First-principles data

beta-Ga2O3 (C2/m), As on O's site, threefold (two tetrahedral Ga neighbors) O site, charge -1, As relaxed off the site, no free-carrier scattering, 1e20 defects/cm³ | HSE06 (partly with r2SCAN force constants) + T-matrix and Boltzmann transport (remark: the same calculation in r2SCAN missed its lab check on dopants that give free carriers; the defect's scattering is probably a little low; the longest shear waves are probably too slow) | average inverse phonon lifetime due to defects at 1 THz 1.8 ns⁻¹
amorphous In-Ga-Zn oxide (In:Ga:Zn = 2:2:1), Ga atom (bonded to 5 O; 3.82 Å from the defect) at interstitial H (charge -1; as a hydroxyl; nearest metals Zn at 2.3 Å, Ga at 2.4 Å, Ga at 2.4 Å, In at 2.8 Å and In at 2.9 Å) | r2SCAN meta-GGA (remark: not checked against measurements; a learned potential made the glass; it may ionize in a larger cell; metals trap two of the electrons, and in HSE06 such forms are almost never as stable as charge +1; without the cell's charged background, about 0.2 eV higher per unit of positive charge; with the core hole its sign may differ) | initial-state Ga 1s core-level shift (CLS) from the mean Ga binding energy in the defect-free film -0.04 eV | Ga 1s binding energy shift without final-state effects, relative to the same atom in the absence of the defect -0.05 eV
B-ditantalum pentoxide, Si(O), Wyckoff site 4e with 2 Ta neighbors at an average distance of 1.91 Å, under the growth conditions most favorable to the defect, Δμ_Si = -0.85 eV and Δμ_O = -4.1 eV relative to the elemental phases | r2SCAN with HSE06 band edges (remark: a lower state may be missing; an unsure finite-size correction; not checked against measurements) | defect formation energy at the valence band maximum (q = +6) -18.95 eV | energy of defect formation with the Fermi level at the gap centre -4.73 eV
amorphous SiO2 with 4.1 OH per nm², PH3 adsorbed, 1.45 nm² cell | transition-state theory on HSE06-D3(BJ)//r2SCAN+rVV10 (remark: not checked against measurements; one patch of a glass that a learned potential made; the slab has a lower form) | Arrhenius activation energy of molecular desorption at 250 °C 0.44 eV | common logarithm of k_des in s⁻¹ for the molecularly adsorbed species leaving intact at 150 °C 9.5 | common logarithm of k_des in s⁻¹ for the molecularly adsorbed species leaving intact at 250 °C 10.5 | common logarithm of k_des in s⁻¹ for the molecularly adsorbed species leaving intact at 350 °C 11.2 | common logarithm of k_des in s⁻¹ for the molecularly adsorbed species leaving intact at 450 °C 11.6
Ti at the coincidence interface of Cu(111) with O-terminated α-Al2O3(0001), one solute atom per 0.72 nm², matched at 13:4 surface cells, rotated by 13.9°, Al2O3 strained by -4.2% and -4.2% | r2SCAN meta-GGA (remark: not checked against measurements; an idealized interface, with no sites tried inside the Al2O3; a lower, rearranged form isn't counted; the host has moments that may be an artifact; the conductor would break within itself first; the fracture surfaces are metastable; the bare oxygen-rich face may have a lower form) | solute free-surface segregation energy, Cu fracture surface vs bulk Cu substitutional site (negative if favourable) -0.19 eV
gaseous CF3N | ωB97M-V//ωB97X-D3(BJ) (remark: not checked against measurements) | IP_ad (cation rearranges during geometry optimization) 11.07 eV
aqueous cleavage of the Si-O bond of Si(OH)2-O in the ring Si(OH)2O(SiH2O)3 (a cluster model of SiO2) by water, 3 additional explicit water molecules, pure water, associative mechanism | ωB97M-V/C-PCM//B3LYP-D4 (remark: this method missed its lab check) | ΔG(separated reactants → reactant complex) at 25 °C 13.4 kJ mol⁻¹ | Gibbs free energy of the first transition state (Si-O bond formation) relative to the separated reactants at 25 °C 54.4 kJ mol⁻¹ | free energy of intermediate 1 (adduct) at 25 °C with respect to the separated reactants 53.8 kJ mol⁻¹ | relative Gibbs energy of the adduct INT2 (25 °C, separated reactants as zero) 95.9 kJ mol⁻¹ | Gibbs energy ΔG of the post-reactive complex relative to the reactants at infinite separation (25 °C) 33.1 kJ mol⁻¹
IGZO (R3m, no. 160), Ir(Ga) | DD-RSH-CAM (remark: spin-orbit coupling matters here, and is left out; less sure for a partly filled d or f shell; the carriers may be the host's own; a charge may not be stable; the host's gap may be too wide) | triple donor level (+3/+2) above Ev 0.64 eV | triple donor level (+3/+2) below Ec 3.82 eV